Formula; Space group; System; Functional; Remark; Result
amorphous Si4O5N2; -; one Xe atom, at one cell's bottleneck, in a ring of 8 Si, 1 N and 7 O atoms, centred 1.84 Å from the nearest atom of the undisturbed glass, closest contact Xe to O 2.61 Å, at the transition state; r²SCAN+rVV10; a learned potential made the glass; "highest harmonic frequency of the guest (host atoms fixed) 200 cm⁻¹; harmonic vibrational frequency of the guest's 2nd highest mode with the glass atoms frozen 150 cm⁻¹"
hydroxylated (111) surface of MgO bearing 13.1 bridging OH groups per nm², following replacement of 6.6 of these groups per nm² with fluorine; -; reaction OH(surface) + 1/2 F2(g) → F(surface) + 1/2 O2(g) + 1/2 H2(g), in-plane supercell area: 0.92 nm2; RPBE//r²SCAN+rVV10; not checked against measurements; average ΔE of reaction over the coverage range from zero to the present coverage -1.27 eV
gaseous AsHMe; -; name: hydrido(methyl)arsenic; binary-encounter-Bethe (BEB) theory on G0W0 levels//ωB97X-D3(BJ); not checked against measurements; "electron collisional ionisation rate coefficient in a Maxwellian plasma with kT_e = 2 eV 3.8e-16 m³/s; electron collisional ionisation rate coefficient in a Maxwellian plasma with kT_e = 3 eV 2.6e-15 m³/s; electron collisional ionisation rate coefficient in a Maxwellian plasma with kT_e = 5 eV 1.5e-14 m³/s; electron collisional ionisation rate coefficient in a Maxwellian plasma with kT_e = 10 eV 6.6e-14 m³/s"
pristine hexagonal La₂O₃(0001); -; "C atom (in C2H5S; bonded to 3 H and C) of reacted EtSH (split into C2H5S (on La) and H (on O)), surface concentration Γ = 0.83 nm⁻²"; r²SCAN ΔSCF on r²SCAN+rVV10 geometries; "not checked against measurements; other products may be lower; a little less sure, as it converged slowly"; "C 1s ΔBE vs. C bonded to 3 H and C in EtSH gas -1.44 eV; final-state (screening) part of the C 1s shift (relative to C bonded to 3 H and C in gaseous EtSH) -1.09 eV"
a shorted capacitor of polar (Pca21) ZrO2 (111) between Ru(0001) electrodes; -; 6 cation planes thick, hcp Ru strained to fit the film, abrupt single-domain model, polarization counted from cubic fluorite, with 1/2 O removed and 1/2 F added for each outermost cation at its top interface, polarized away from the top interface; TASK on r²SCAN+rVV10 geometries; the same calculation in HSE06 missed its lab check; "conduction-band offset from the electrode Fermi level (P away from the interface) 1.73 eV; electron SBH at the interface on the head side of the polarization vector 2.22 eV; hole barrier Φh at the interface with negative bound polarization charge 3.35 eV; depth of the valence-band maximum below the electrode Fermi level (P toward the interface) 2.86 eV"
InP (110) surface, otherwise clean; -; reaction C2H5* + H* → C2H6(g) (recombinative desorption) at two bonded surface atoms (In-C2H5 and P-H), 1.47 nm² simulation cell; transition-state theory on rev-vdW-DF2//r²SCAN+rVV10; "r2SCAN+rVV10 missed its lab check on barriers; a higher saddle may lie on the way"; "common logarithm of the reaction rate constant over the barrier (s⁻¹) at T = 400 °C 1.2; common logarithm of the reaction rate constant over the barrier (s⁻¹) at T = 550 °C 3.4; common logarithm of the reaction rate constant over the barrier (s⁻¹) at T = 700 °C 4.9"
OsAl; Pm-3m; vacancy-assisted titanium migration, starting from an Ti_Os–V_Os pair, whose minimum-energy arrangement puts Ti on the Al sublattice; PBEsol on r²SCAN geometries; "the same calculation in r2SCAN missed its lab check; an upper bound"; Q at fixed vacancy concentration 2.75 eV
CH₃C(CH₂)OH* on Ir(100); -; -; rev-vdW-DF2; -; "ZPE change on adsorption 0.02 eV; Bader charge on the adsorbate (net) -0.09 e; work function change upon adsorption at one adsorbate per 1.19 nm² -0.79 eV; highest harmonic vibrational frequency of the adsorbate 3528 cm⁻¹"